DFT results

Mg2Al3GaS4Se4 in P1 / hybrid DFT (HSE06) / energy of mixing from MgGa2S2Se2 and MgAl2S2Se2 in the P1 structure 0.694 meV/atom
Mg2AlGa3S4Se4 in P1, no. 1 / hybrid DFT (HSE06) / energy of mixing from MgGa2S2Se2 and MgAl2S2Se2 in the P1 structure 0.350 meV/atom